When the etch step (*Si)2(*SiH)Si• + CH3Cl(g) → (*Si)2(*SiH)SiCl + CH3(g) (the dangling bond taking Cl from CH3Cl) on Si(100)-(2×1), with one H on each dimer atom (1.18 nm² cell) is calculated with rev-vdW-DF2//r²SCAN+rVV10 (remark: not checked against measurements), the initial-state adsorption energy Ead (negative for binding) is -0.25 eV, the overall reaction energy (isolated reactants to isolated products) is -0.40 eV, the ΔE (separated reactants → adsorbed products) is -0.47 eV and the desorption energy of the gas-phase product is 0.07 eV.

When the reaction O-SiH2Me* + H2O → O-SiHMe(OH)* + H2 (co-reactant's ligand exchange; following O-H* + SiH3Me → O-SiH2Me* + H2; the grafted Si is bonded to one O of the surface) on α-cristobalite SiO₂(101) with a single-silanol density of 4.9 nm⁻² (1.63 nm² cell) is calculated with r²SCAN+rVV10 (remark: not checked against measurements), the reactant Ead (negative for exothermic adsorption) is -0.71 eV, the overall reaction energy ΔE (isolated reactants → isolated products) is -1.46 eV, the energy of the adsorbed products relative to the separated reactants, prior to desorption is -1.53 eV and the desorption energy E_des of the gaseous product is 0.07 eV.

We ran HSE06-D3(BJ)//r²SCAN+rVV10 with a ωB97M-V cluster correction on the reaction N-H* + Ga(NMe2)3 → N-Ga(NMe2)2* + HNMe2 (first ligand exchange) on β-Si₃N₄(0001) terminated with 6.0 NH₂ and 6.0 NH groups per nm² (1.50 nm² cell) (remark: not checked against measurements) and found that its reactant Ead (negative for exothermic adsorption) is -1.24 eV, its overall reaction energy ΔE (isolated reactants → isolated products) is -0.50 eV, its energy of the adsorbed products relative to the separated reactants, prior to desorption is -1.70 eV and its desorption energy E_des of the gaseous product is 1.20 eV.

We ran HSE06-D3(BJ)//r²SCAN+rVV10 on the reaction O-H* + Al2Cl6 → O-Al2Cl5* + HCl (first ligand exchange) on hydroxylated α-Al₂O₃(0001) slab carrying 15.3 bridging OH groups per square nanometre (1.37 nm² cell) (remark: not checked against measurements; a bond of the adsorbed molecule has already changed) and found that its reactant Ead (negative for exothermic adsorption) is -3.59 eV.

We ran RPBE//r²SCAN+rVV10 on the reaction Ge-H* + AlCl3 → Ge-AlCl2* + HCl (ligand exchange on a hydrogen-ended surface) on Ge(100)-(2×1) with H-Ge-Ge-H surface dimers (1.28 nm² cell) (remark: not checked against measurements) and found that its pre-reaction adsorption energy, negative when bound is 0.05 eV.

When the ligand transfer F* + BCl3 → Cl* + BFCl2, which hands Cl to the added Al atom (originally bonded to 5 F; already with 1 Cl in place of as many F) on α-AlF₃ (011̄2) surface with one additional AlF₃ unit on it (1.92 nm² cell) is calculated with HSE06-D3(BJ)//r²SCAN+rVV10 (remark: not checked against measurements), the binding energy of the reactant on the surface before reaction (negative if bound) is -1.03 eV, the overall reaction energy, separated reactants to separated products is -0.10 eV, the ΔE_rxn (separated reactants → adsorbed products, before desorption) is -0.67 eV and the desorption energy (E_des) of the gas-phase product is 0.57 eV.